Simulation summary

[r²SCAN] barium silicide (BaSi2) (space group P6/mmm), Au incorporated on the Si sublattice, 1 in 24 (remark: doubtful: the cells may differ in a second way, such as a distortion that only some of them made, so their differences needn't come from the stated change): lattice constant c = 5.152 Å, change in volume per atom = 0.496 %
[HSE] yttrium copper lead sulfide (YCuPbS3) (space group Pnma), Sb incorporated on the Pb sublattice, 1 in 8 (remark: doubtful: the cells may differ in a second way, such as a distortion that only some of them made, so their differences needn't come from the stated change): lattice constant c = 13.12 Å, mean distance from the doped site to its 7 nearest neighbours = 3.094 Å, change in volume per atom = 0.861 %
[r²SCAN] cinnabar-type HgSe (space group P3221), Bi substituting for Hg, 1 in 12: lattice constant c = 10.19 Å, mean distance from the doped site to its 2 nearest neighbours = 2.924 Å, change in volume per atom = -1.925 %
[r²SCAN] hafnium vanadium tungsten oxide (HfV2WO10) (space group P4), Nb incorporated on the vanadium sublattice, 1 in 4: lattice constant c = 3.951 Å, mean distance from the doped site to its 4 nearest neighbours = 1.861 Å, change in volume per atom = 0.825 %